Formula; Space group; Theory; Result
InSc2YC; P4/mmm; r2SCAN; "Vzz(In) 4.37 ×10²¹ V/m²; quadrupole asymmetry parameter for indium 0.00; magnitude of the In quadrupole coupling constant 81.7 MHz; position of the highest-frequency peak in the indium NQR spectrum 13.6 MHz; Vzz(C) 0.02 ×10²¹ V/m²"
C14H17N5O; P-1; r²SCAN+rVV10; "Vzz(O) 19.2 ×10²¹ V/m²; quadrupole asymmetry parameter for oxygen 0.25; magnitude of the O quadrupole coupling constant 11.9 MHz; position of the highest-frequency peak in the oxygen NQR spectrum 3.52 MHz"